DFT results

crystal, case, theory, remark, Si 2p binding-energy shift from the defect-free crystal in the initial-state approximation (average of 3 atoms 4.9 Å from the defect center) [eV]
diamond cubic Si, "complex formed by an arsenic substitutional and a tellurium substitutional, charge state +1", r2SCAN, such values missed their lab check; one k-point can split like atoms by about 0.3 eV; the frozen core may make Si's shifts 10 to 20% too large, 0.17